{"formula": "gas-phase dissociation PtCp(OH)⁻ (rearranged) → Pt(OH)⁻ + Cp", "xc": "ωB97M-V//ωB97X-D3(BJ)", "remark": "not checked against measurements", "dissociation energy at 0 K [eV]": 3.18}
{"formula": "gas-phase dissociation SiMe3(NH2)⁺ → SiMe2(NH2) + CH3⁺", "xc": "ωB97M-V//ωB97X-D3(BJ)", "remark": "not checked against measurements", "dissociation energy at 0 K [eV]": 4.93}
{"formula": "gas-phase Br atom loss from AgBr⁺ to form Ag⁺", "xc": "ωB97M-V//ωB97X-D3(BJ)", "remark": "not checked against measurements; includes a large, rough spin-orbit shift", "dissociation energy at 0 K [eV]": 0.93}
{"formula": "gas-phase dissociation TiMeCl⁺ → TiMe⁺ + Cl", "xc": "ωB97M-V//ωB97X-D3(BJ)", "remark": "not checked against measurements", "dissociation energy at 0 K [eV]": 3.88}